First-principles data

1. 4H-SiC, doped with 10^20.15 cm⁻³ Al, grown at 2050 °C with anion share 1 and 10^−1 bar of hydrogen, annealed at 2050 °C: VASP (PBEsol with hybrid band edges) (remark: hydrogen from H2 or its compound with the anion, whichever gives it the lower chemical potential) decimal logarithm of the hole number density per cubic centimetre 17.75, log10 of the compensating charge concentration in cm⁻³ 17.85, solute supersaturation Δμ -0.0177 eV
2. GaSe, doped with 10^17.5 cm⁻³ Be, grown at 900 °C with anion share 1: our DFT code (r²SCAN) decimal logarithm of the hole number density per cubic centimetre 16.73, log10 of the compensating charge concentration in cm⁻³ 14.1, solute supersaturation Δμ -0.279 eV
3. GaP–InP alloy (45% InP) with magnesium and tellurium doping levels of 10^18.85 and 10^18.8 cm⁻³, respectively, grown at 1000 °C (anion share 0.5, hydrogen pressure 10^−1 bar) and post-annealed at 475 °C: VASP (PBEsol) decimal logarithm of the hole number density per cubic centimetre 17.88, log10 concentration at the solubility limit (at./cm³) 19.51, solute supersaturation Δμ -0.170 eV
4. crystal of CuI grown at anion share 0.69 and a temperature of 350 °C, with lithium doping of 10^16 per cm³: VASP (PBEsol with hybrid band edges) decimal logarithm of the hole number density per cubic centimetre 19.05, acceptor ionization energy 0.150 eV, log10 of the compensating charge concentration in cm⁻³ 18.18, solute supersaturation Δμ -0.672 eV
5. ZnTe grown in a hydrogen ambient (10^−1 bar, 1000 °C, anion share 0.2) with Sb at a doping level of 10^20.15 cm⁻³ and given a post-growth anneal at 450 °C: VASP (PBEsol) decimal logarithm of the hole number density per cubic centimetre 20.15, log10 concentration at the solubility limit (at./cm³) 19.87, solute supersaturation Δμ 0.158 eV
6. crystal of GaP grown at anion share 0.6 and a temperature of 900 °C, with magnesium doping of 10^18.3 per cm³: our DFT code (r²SCAN) decimal logarithm of the hole number density per cubic centimetre 18.20, acceptor ionization energy 0.0392 eV, solute supersaturation Δμ -0.306 eV
7. CuI grown at 260 °C with anion share 0.92, incorporating 20% CuBr and 10^16.5 zinc atoms per cm³: VASP (PBEsol with hybrid band edges) decimal logarithm of the hole number density per cubic centimetre 18.82, log10 of the compensating charge concentration in cm⁻³ 17.46
8. Ge:Ga (N_Ga = 10^20.18 cm⁻³, T<sub>growth</sub> = 600 °C): our DFT code (r²SCAN) decimal logarithm of the hole number density per cubic centimetre 20.18, solute supersaturation Δμ -0.404 eV
9. crystal of GaAs grown at anion share 0.5 and a temperature of 900 °C, with zinc doping of 10^19.4 per cm³: our DFT code (r²SCAN) decimal logarithm of the hole number density per cubic centimetre 19.40, acceptor ionization energy 0.0222 eV, log10 concentration at the solubility limit (at./cm³) 20.67, solute supersaturation Δμ -0.697 eV
10. Ge_(1−x)Si_x (x = 30%) doped with 10^19.5 cm⁻³ Ga and grown at 900 °C: HSE (25% exact exchange in Si, 33% in Ge) defect energies with mass action decimal logarithm of the hole number density per cubic centimetre 19.50, solute supersaturation Δμ -0.546 eV
11. GaSb grown in a hydrogen ambient (10^−1 bar, 700 °C, anion share 1) with Zn at a doping level of 10^19.38 cm⁻³ and given a post-growth anneal at 450 °C: our DFT code (r²SCAN) decimal logarithm of the hole number density per cubic centimetre 19.38, log10 of the compensating charge concentration in cm⁻³ 15.22, log10 concentration at the solubility limit (at./cm³) 20.84, solute supersaturation Δμ -0.839 eV
12. crystal of SnSe grown at anion share 1 and a temperature of 700 °C, with sodium doping of 10^19.95 per cm³: VASP (PBEsol with hybrid band edges) decimal logarithm of the hole number density per cubic centimetre 20.01, log10 concentration at the solubility limit (at./cm³) 20.44, solute supersaturation Δμ -0.219 eV